crystal & space group & system & theory & remark & result \\
\hline
hydrolysis of SiF₃–NHCH₃ (a cluster mimicking SiCN) at the Si–N bond promoted by H₃PO₄(aq) & - & with 3 extra explicit water molecules and 1 M etchant, via an associative route & LC-ωPBE-D3(BJ)/SMD//B3LYP-D4 & this method missed its lab check & Gibbs free energy of TS4 (Si–O cleavage and H transfer) relative to the separated reactants at 25 °C -16.9 kJ/mol; G(INT4, adduct) − G(separated reactants) at 25 °C -54.9 kJ/mol; Gibbs free energy at 25 °C of the fifth transition structure (breaking Si–N bond) referenced to the infinitely separated reactants -1.4 kJ/mol; ΔG of the product complex vs. separated reactants (25 °C) -75.2 kJ/mol \\
bare amorphous Al₂O₃ & - & one impact of a neutral 25 eV Ar atom, perpendicular impact on a slab at 0 K, lateral offsets of 0.83 Å from O lying 1.5 Å below the uppermost host atom and 1.21 Å from Al lying 1.9 Å below it, depth negative above that atom & r²SCAN molecular dynamics & one trajectory, not a mean; a learned potential made the glass & instantaneous projectile kinetic energy (t = 48.3 fs) 1.29 eV; instantaneous projectile kinetic energy (t = 86.6 fs) 0.82 eV; instantaneous projectile kinetic energy (t = 136.4 fs) 2.00 eV; instantaneous projectile kinetic energy (t = 154.8 fs) 2.56 eV; instantaneous projectile kinetic energy (t = 173.2 fs) 2.82 eV; instantaneous projectile kinetic energy (t = 206.9 fs) 2.86 eV \\
Se vacancy with one O atom added, near the a-Al₂O₃/ML-WSe₂ interface & - & defect depth 1.6 Å from interface 1, host monolayer WSe₂ & r²SCAN+rVV10 & one site in one model; a metastable level in HSE06; includes a wider rearrangement of the stack; an unsure charge correction; the same calculation in HSE06 missed its lab check & thermodynamic charge transition level ε(-1/-2) relative to the valence band maximum of monolayer WSe₂ 1.08 eV \\
Al3Lu & Pm-3m & added Cl atom, having taken the site of one Al, which it pushed off & r2SCAN & a host atom left its site as it relaxed & point-defect relaxation volume from a 216-site supercell calculation 32.6 Å^3; shortest defect–Al distance 2.76 Å \\
In-Zn-O in the amorphous phase (In:Zn at. ratio 1:5) & - & O atom (bonded to 1 In and 3 Zn; 2.77 Å from the defect) at interstitial H (charge +1; as a hydroxyl; nearest metals Zn at 2.3 Å, Zn at 2.4 Å, Zn at 2.5 Å, Zn at 2.6 Å and Zn at 3.1 Å) & HSE06 on r²SCAN geometries & such values missed their lab check; a learned potential made the glass & ¹⁷O NMR quadrupolar coupling parameter C_Q 2.13 MHz \\
unmodified MgO (100) surface & - & ordered monolayer of the alcohol C8H18O (R-OH → RO* + H*, R = octyl, H* on a surface anion), surface density 3.25 molecules per nm², 2 in each cell & BEEF-vdW on rev-vdW-DF2 geometries & not checked against measurements; protons moved, so the layer isn't quite the equation's product & energy of reaction per attached molecule starting from the unfunctionalised substrate and the gas (negative if downhill) -1.00 eV \\
a-SiOₓ, x = 1.5, with a single W interstitial & - & charge state q = 0, lowest-energy site per supercell, averaged over supercells & DD-PBE0 on r²SCAN geometries & not checked against measurements; the glass is a bond-switching model & solution energy (atomic W reference) -2.80 eV \\
cubic carborundum (SiC) & F4̄3m & Si-site B impurity at the Lomer edge dislocation with C core, Burgers vector 1/2⟨110⟩, line along ⟨110⟩, glide plane (001), core structure: 5/7 ring, one defect per 12.3 Å of line & HSE06 on r²SCAN geometries & not checked against measurements; the crystal between the cell's cores is strongly sheared & most stable charge state at the dislocation core with the Fermi level at mid-gap 0.00 e; lowest-formation-energy charge state in the bulk crystal, EF at midgap -1 e; (+1/0) transition level above the bulk valence band maximum for the defect at the dislocation core 0.91 eV; (0/-1) transition level above the bulk valence band maximum for the defect at the dislocation core 1.19 eV; bulk defect level (0/-1) above Ev 0.39 eV \\
elementary step Ni(CH₃NC(CH₃)NCH₂)_ad → Ni_ad + CH₃NC(CH₃)NCH₂_ad on aluminum-terminated NiAl(100) & - & - & optB88-vdW//rev-vdW-DF2 & the same calculation in rev-vdW-DF2 missed its lab check; the saddle has no imaginary mode on a rigid slab; an earlier saddle may be higher & intrinsic activation energy of the surface step, from the adsorbed reactant 0.82 eV \\
Cl-passivated Ge(001)-(2×1) & - & neutral Pb atom on Ge's site, 1.28 nm² supercell & r²SCAN+rVV10 & this method missed its lab check & layer-9-to-layer-6 segregation energy, negative values favour segregation -0.01 eV \\
CH adsorbed on Si-terminated IrSi(011) (axes b < a < c) precovered with 7.6 Si per nm² & - & 1.57 nm² cell & rev-vdW-DF2 & - & shortest adsorbate-to-substrate C–Si bond distance 1.91 Å; r(C–H) within the adsorbate 1.10 Å \\
HCl* → Cl* + H* on Si-terminated TaSi₂(101̄2) with 5.2 Cl/nm² preadsorbed & - & supercell area of 1.53 nm² & harmonic transition-state theory on rev-vdW-DF2 & this method missed its lab check on clean surfaces' barriers & log10 of the forward rate coefficient in s⁻¹ at 200 °C 9.9; log10 of the forward rate coefficient in s⁻¹ at 300 °C 10.3; log10 of the forward rate coefficient in s⁻¹ at 400 °C 10.6; log₁₀(k_−1/s⁻¹), reverse step, per site with θ = 1 for each reacting adsorbate, T = 300 °C 0.9 \\
B at the Σ11 (113)[1-10] symmetric tilt grain boundary in bcc W & - & most stable site, one solute atom per 1.00 nm² & r2SCAN & - & r_min(B–W) measured from the solute 2.23 Å; Bader charge of the boron solute -1.26 e; Voronoi volume of the B solute 10.8 Å^3 \\
gaseous Sc(MeCp)2 & - & name: bis(methylcyclopentadienyl)scandium & G0W0@ωB97X-D3(BJ)//ωB97X-D3(BJ) & not checked against measurements & vertical ionization energy from occupied level 1 (counted from the HOMO, degenerate levels as one) 4.7 eV; vertical ionization energy from occupied level 2 (counted from the HOMO, degenerate levels as one) 8.1 eV; vertical ionization energy from occupied level 3 (counted from the HOMO, degenerate levels as one) 8.3 eV; vertical ionization energy from occupied level 4 (counted from the HOMO, degenerate levels as one) 8.4 eV; vertical ionization energy from occupied level 5 (counted from the HOMO, degenerate levels as one) 8.6 eV; vertical ionization energy from occupied level 6 (counted from the HOMO, degenerate levels as one) 12.1 eV \\
a-In–Ga–Zn–O with cation ratio In:Ga:Zn = 1:1:2 & - & O atom (bonded to 2 In and 2 Zn; 2.90 Å from the defect) at an O vacancy holding one H (charge +1; as H on metal; the missing O was bonded to 2 In and 2 Zn; nearest metals Zn at 1.7 Å, In at 2.2 Å, In at 2.5 Å, Zn at 2.7 Å and Ga at 3.2 Å) & LAK on r²SCAN geometries & such values missed their lab check; a learned potential made the glass & ¹⁷O NMR quadrupolar coupling parameter C_Q 2.23 MHz \\
diamond cubic elemental silicon & Fd3̄m & Sb–Se complex (Sb_Si–Se_Si), charge 0, spin 1/2, about C3v symmetry, nucleus: Si with 4 Si at 2.34 to 2.36 Å, 5.79 Å from the atom with the most spin, mean of 3 alike & HSE06 & probably depends on the cell's size & integrated spin magnetization in the atom's Voronoi volume 0.005 electrons; Ns↑ − Ns↓ in the atom's PAW sphere 0.002 electrons; Np↑ − Np↓ in the atom's PAW sphere 0.001 electrons \\
cubic copper (Cu) & Fm3̄m & cleavage along a (100) plane doped with As at Cu sites, As areal density 3.92 nm⁻², i.e. 1 per 4 in-plane primitive cells, uncharged cell, interlayer spacing 1.79 Å at the cut & PBEsol on rescaled r²SCAN geometries & not checked against measurements & W_sep(with As) − W_sep(pure) per As atom for rigid cleavage -1.03 eV; ideal cleavage strength (rigid separation, estimated at the opening where the r2SCAN stress peaks) 20.6 GPa; relative change in maximum cleavage stress with respect to the pristine crystal, estimated at the separation where the r²SCAN traction peaks -17.4 % \\
α-cristobalite SiO₂(101) with a single-silanol density of 4.9 nm⁻² & - & band of the O-H stretch of weakly hydrogen-bonded OH bonded to Si (the higher in wavenumber of 2 such; 2 modes per cell) at the reacting site before the step O-H* + BCl3 → O-BCl2* + HCl, 1.6 nm² surface cell & rev-vdW-DF2 & such values missed their lab check in r2SCAN+rVV10 & harmonic freq. (intensity-weighted avg.) 3622 cm⁻¹ \\
AlN (space group P63mc) doped with 3.0×10²¹ cm⁻³ S (6.25% of the N sublattice) & - & non-SOC calculation, ordered array of neutral impurities, host at its undoped r2SCAN lattice constants & LAK on r²SCAN geometries & not checked against measurements & S character of the CBM 1.4 %; spin splitting at the bottom of the conduction band (E_minority − E_majority) -0.814 eV \\
gas-phase dissociative ionization e⁻ + MoCl5(OSiMe3) → MoCl4(OSiMe3)⁺ + Cl + 2 e⁻ & - & - & ωB97M-V//ωB97X-D3(BJ) & not checked against measurements & 0 K thermochemical limit for the reaction 9.70 eV \\
undercoordinated Si atom with three O neighbours near the interface in model 4 of SiO₂ on Si(001) & - & 3.3 Å into the amorphous SiO2 from interface 1, total charge 0, reaction: Si• + H2O → Si-OH + H & HSE06 & one path at one site in one model; the bonds that change differ from those named; only one step of a longer route, starting from an intermediate; not checked against measurements & final-state energy on the reaction path, measured from the unreacted neutral dangling bond and isolated H₂O -0.43 eV \\
charge-compensated Al/Sc co-doped polar orthorhombic Hf₀.₅Zr₀.₅O₂ (Pca2_1) with Al on 3.12% and Sc on 3.12% of cation sites and vacancies on 1.56% of O sites & - & zero pressure, single Hf₁₅Zr₁₅AlScO₆₃ SQS realization, uniform (no nucleation or domain walls) switching via Pbcm with through-plane O displacement past the cations & PBEsol & the same calculation in r2SCAN+rVV10 missed its lab check; real films switch at far lower fields & intrinsic Ec from the steepest slope of the path (forward) 14.4 MV/cm; intrinsic Ec from the steepest slope of the path (backward) 14.1 MV/cm \\
dimer-reconstructed Ge(100)-(2×1) surface with each dimer atom capped by one Cl & - & etch step (*Ge)2(*GeCl)GeCl + F(g) → (*Ge)2GeClF + *GeCl• (F• breaking the Ge-Ge dimer bond), 1.28 nm² supercell & rev-vdW-DF2//r²SCAN+rVV10 & not checked against measurements & energy of reaction, separated reactants to product -3.21 eV; product energy relative to the isolated reactants, at the most favourable site found -3.47 eV \\
RuOF₄* on Zn-precovered Ru(0001), 15.7 Zn nm⁻² & - & supercell area of 1.02 nm² & RPBE//rev-vdW-DF2 & the same calculation in rev-vdW-DF2 missed its lab check on clean surfaces; an adsorbed state may be short-lived; it binds differently on the clean surface & adsorption energy difference from the bare surface (positive if weaker) 1.34 eV \\